Calculations on Bi substituting for Te in monoclinic Ag<sub>2</sub>SnSTe<sub>2</sub> in Cm, No. 8 (substitution level 1/12) with HSE yield a calculated gap between filled and empty levels of 0.000 eV. Calculations on monoclinic Ba<sub>8</sub>Mg<sub>4</sub>AsO<sub>11</sub> in C2, No. 5 with HSE yield a calculated gap between filled and empty levels of 0.000 eV. Calculations on Ta substituting for U in cubic Ba<sub>2</sub>UMnO<sub>6</sub> in Fm-3m, No. 225 (substitution level 1/4) with HSE yield a calculated gap between filled and empty levels of 0.513 eV, a net spin moment of the cell of 19 μB and a largest spin moment on one atom of 3.832 μB. With HSE, we obtain for Si substituting for In (4-fold site) in tetragonal InTe in I4/mcm (6.25% Si) (remark: doubtful) a calculated gap between filled and empty levels of 0.000 eV. Calculations on Ge substituting for P (site 2 of 5) in SbP5 in Cm (1 in 30) with HSE06+D3(BJ) yield a calculated gap between filled and empty levels of 0.000 eV. Calculations on a neutral missing N atom (next to 2 Ge and 2 Si) in orthorhombic ordered Sn<sub>0.5</sub>GeSi<sub>1.5</sub>N<sub>4</sub> in Imm2, No. 44 (calculated in a cell of 28 atoms) with HSE yield a calculated gap between filled and empty levels of 0.000 eV. With AM05, we obtain for Cr substituting for Ag in delafossite silver aluminate in R-3m, No. 166 (14.3% Cr-doped) a calculated gap between filled and empty levels of 0.254 eV. Calculations on Pd substituting for Ge in GeS2 in I-42d (1 in 10) with DD-RSH-CAM yield a calculated gap between filled and empty levels of 1.511 eV, a net spin moment of the cell of 2 μB and a largest spin moment on one atom of 0.546 μB. Calculations on Se substituting for W in 2H-tungsten ditelluride (25% Se-doped) with rVV10 yield a calculated gap between filled and empty levels of 0.000 eV. With LDA, we obtain for Mn substituting for Al (13-fold site) in triclinic Fe<sub>3</sub>Al<sub>2</sub>Si<sub>3</sub> in P-1, No. 2 (substitution level 1/8) a calculated gap between filled and empty levels of 0.000 eV. Calculations on a neutral interstitial H atom in cubic YAgPd<sub>6</sub>O<sub>8</sub> in Pm-3, No. 200 (calculated in a cell of 32 atoms) with MS-B86bl yield a calculated gap between filled and empty levels of 0.000 eV. Calculations on N substituting for O (4-fold site) in trigonal RbCrS<sub>2</sub>O<sub>8</sub> in P-3, No. 147 (substitution level 1/24) with r²SCAN (remark: doubtful: the cell's symmetry or starting geometry may have kept it from a lower structure) yield a calculated gap between filled and empty levels of 0.000 eV. Calculations on S substituting for Te (next to 1 Hg and 3 Mg) in rhombohedral ordered Mg<sub>0.25</sub>Hg<sub>0.75</sub>Se<sub>0.25</sub>Te<sub>0.75</sub> in R3m, No. 160 (substitution level 1/12) with HSE yield a calculated gap between filled and empty levels of 0.143 eV. With PBE0, we obtain for Co substituting for Hg in trigonal mercuric oxide in P3<sub>2</sub>21, No. 154 (substitution level 1/12) a calculated gap between filled and empty levels of 2.208 eV, a net spin moment of the cell of 3 μB and a largest spin moment on one atom of 2.669 μB. With GAM, we obtain for Nb3Al2C in P4132 a calculated gap between filled and empty levels of 0.000 eV. With LDA, we obtain for Sb substituting for S (site 1 of 2) in a sheet of ZrS<sub>2</sub>Br<sub>2</sub> (25% Sb-doped) a calculated gap between filled and empty levels of 0.048 eV. With LDA, we obtain for a neutral missing Ti atom in orthorhombic CaPbTi<sub>2</sub>O<sub>6</sub> in Amm2, No. 38 (calculated in a cell of 30 atoms) a calculated gap between filled and empty levels of 0.821 eV. With r²SCAN, we obtain for vanadium substituting for Ti in a sheet of titanium dibromide (12.5% V-doped) a calculated gap between filled and empty levels of 0.000 eV. With GGA-PBEsol, we obtain for a neutral Te-on-S antisite (site 1 of 3) in MgCd6S3Te4 in R3m (42-atom cell) a calculated gap between filled and empty levels of 0.165 eV. Calculations on vanadium substituting for Sn in β-tin telluride (substitution level 1/16) with GGA-PBEsol yield a calculated gap between filled and empty levels of 0.000 eV. Calculations on Si substituting for P in FePSe in P21/c (1 in 12) with r²SCAN yield a calculated gap between filled and empty levels of 0.000 eV. With evGW0@r2SCAN, we obtain for Cl substituting for Se (3-fold site) in monoclinic Cs<sub>2</sub>BaCd<sub>2</sub>Se<sub>4</sub> in C2/m, No. 12 (substitution level 1/12) a calculated gap between filled and empty levels of 1.152 eV. With HSE, we obtain for neutral interstitial Sn in trigonal ordered Pb<sub>2</sub>SnS<sub>1.5</sub>Te<sub>1.5</sub> in P3m1, No. 156 (calculated in a cell of 48 atoms) a calculated gap between filled and empty levels of 0.000 eV. Calculations on Hg substituting for Ga in tetragonal AuGaTe<sub>2</sub> in I-42d, No. 122 (substitution level 1/8) with mBEEF yield a calculated gap between filled and empty levels of 0.000 eV. Calculations on a neutral missing O atom in monoclinic Cs<sub>2</sub>OsO<sub>2</sub>F<sub>4</sub> in C2/m, No. 12 (calculated in a cell of 36 atoms) with SOGGA11-X yield a calculated gap between filled and empty levels of 3.750 eV, a net spin moment of the cell of 2 μB and a largest spin moment on one atom of 1.358 μB. With HSE, we obtain for Mn substituting for Mo in wolframite-type magnesium molybdate (substitution level 1/4) a calculated gap between filled and empty levels of 1.746 eV, a net spin moment of the cell of 1 μB and a largest spin moment on one atom of 2.335 μB. With HISS, we obtain for trigonal MgMoF<sub>6</sub> in P-31c, No. 163 a calculated gap between filled and empty levels of 3.428 eV and a largest spin moment on one atom of 1.312 μB. With HSE, we obtain for a neutral Au-on-As antisite in hexagonal ordered SrAuP<sub>0.5</sub>As<sub>0.5</sub> in P-6m2, No. 187 (calculated in a cell of 24 atoms) a calculated gap between filled and empty levels of 0.000 eV. With vdW-DF-cx, we obtain for monoclinic ZrTi<sub>2</sub>SnS<sub>8</sub> in P2/m, No. 10 a calculated gap between filled and empty levels of 0.000 eV. Calculations on a neutral Cu interstitial in VSn3S6Se2 in Cm (24-atom cell) with r2SCAN+D3(BJ)-ATM yield a calculated gap between filled and empty levels of 0.000 eV. With GGA-PBEsol, we obtain for Sn substituting for Al (site 1 of 2) in orthorhombic In<sub>2</sub>GaAl<sub>3</sub>Sb<sub>6</sub> in Pmm2, No. 25 (substitution level 1/6) a calculated gap between filled and empty levels of 0.000 eV. With DSH, we obtain for Nb substituting for Ge in MgGeP2 in I-42d (1 in 8) a calculated gap between filled and empty levels of 1.282 eV, a net spin moment of the cell of 1 μB and a largest spin moment on one atom of 0.705 μB.